Crystal; System; Functional; Remark; Result
3-layer stack of InSe in AbbA BccB AbbA stacking; stacking written from the bottom layer up, anion sites capitalized, field D/ε0 applied normal to the layers, positive toward the top, no relaxation in the field; LDA; not checked against measurements; "computed bandgap at an external field of -2 V/nm 0.759 eV; computed bandgap at an external field of -1 V/nm 0.790 eV; computed bandgap at an external field of -0.4 V/nm 0.799 eV; computed bandgap at an external field of 0 V/nm 0.801 eV; computed bandgap at an external field of 0.4 V/nm 0.799 eV; computed bandgap at an external field of 1 V/nm 0.790 eV"
an α-In2Se3-type monolayer of Ga2S3 in its polar form; the polar form is taken with its fourfold metal below and sixfold above, in an applied vertical field D/ε0, positive upward, atoms held fixed; r2SCAN+rVV10; not checked against measurements; "computed bandgap at an external field of -2 V/nm 2.204 eV; computed bandgap at an external field of -1 V/nm 2.193 eV; computed bandgap at an external field of -0.4 V/nm 2.185 eV; computed bandgap at an external field of 0 V/nm 2.180 eV; computed bandgap at an external field of 0.4 V/nm 2.174 eV; computed bandgap at an external field of 1 V/nm 2.165 eV"
2L MoS2 (3R, AbA/BcB); stacking written from the bottom layer up, anion sites capitalized, field D/ε0 applied normal to the layers, positive toward the top, no relaxation in the field; rev-vdW-DF2; not checked against measurements; "computed bandgap at an external field of -2 V/nm 1.232 eV; computed bandgap at an external field of -1 V/nm 1.272 eV; computed bandgap at an external field of -0.4 V/nm 1.270 eV; computed bandgap at an external field of 0 V/nm 1.266 eV; computed bandgap at an external field of 0.4 V/nm 1.249 eV; computed bandgap at an external field of 1 V/nm 1.217 eV"
3-layer stack of H-MoTe2 in AbA BcB CaC stacking; stacking written from the bottom layer up, anion sites capitalized, field D/ε0 applied normal to the layers, positive toward the top, no relaxation in the field; HSE06 on r2SCAN+rVV10 geometries; not checked against measurements; "computed bandgap at an external field of -2 V/nm 1.256 eV; computed bandgap at an external field of 0 V/nm 1.402 eV; computed bandgap at an external field of 2 V/nm 1.052 eV"
2L WS2 (3R, AbA/BcB); stacking written from the bottom layer up, anion sites capitalized, field D/ε0 applied normal to the layers, positive toward the top, no relaxation in the field; r2SCAN+rVV10; not checked against measurements; "computed bandgap at an external field of -2 V/nm 1.438 eV; computed bandgap at an external field of -1 V/nm 1.505 eV; computed bandgap at an external field of -0.4 V/nm 1.537 eV; computed bandgap at an external field of 0 V/nm 1.513 eV; computed bandgap at an external field of 0.4 V/nm 1.487 eV; computed bandgap at an external field of 1 V/nm 1.446 eV"
α-In2Se3-type monolayer of Ga2Se3 in its polar form; the polar form is taken with its fourfold metal below and sixfold above, in an applied vertical field D/ε0, positive upward, atoms held fixed; HSE06 on r2SCAN+rVV10 geometries; not checked against measurements; "computed bandgap at an external field of -2 V/nm 1.926 eV; computed bandgap at an external field of 0 V/nm 1.862 eV; computed bandgap at an external field of 2 V/nm 1.794 eV"
H-type WSe2/MoSe2 heterobilayer with AbA/BaB stacking (bottom/top); stacking labeled bottom to top, anions in uppercase, strained to a common lattice constant, applied out-of-plane field D/ε0, positive upward, fixed atomic positions; LDA; not checked against measurements; "computed bandgap at an external field of -2 V/nm 1.110 eV; computed bandgap at an external field of -1 V/nm 1.136 eV; computed bandgap at an external field of -0.4 V/nm 1.149 eV; computed bandgap at an external field of 0 V/nm 1.156 eV; computed bandgap at an external field of 0.4 V/nm 1.163 eV; computed bandgap at an external field of 1 V/nm 1.170 eV"
α-In2Se3-type monolayer of In2Se3 in its polar form; the polar form is taken with its fourfold metal below and sixfold above, in an applied vertical field D/ε0, positive upward, atoms held fixed; r2SCAN+rVV10; not checked against measurements; "computed bandgap at an external field of -2 V/nm 1.276 eV; computed bandgap at an external field of -1 V/nm 1.240 eV; computed bandgap at an external field of -0.4 V/nm 1.218 eV; computed bandgap at an external field of 0 V/nm 1.203 eV; computed bandgap at an external field of 0.4 V/nm 1.188 eV; computed bandgap at an external field of 1 V/nm 1.165 eV"